DFT results

When RbK5O3 [I-4m2, No. 119] is calculated with r2SCAN, the net magnetic moment μ is 0.0 μB/atom.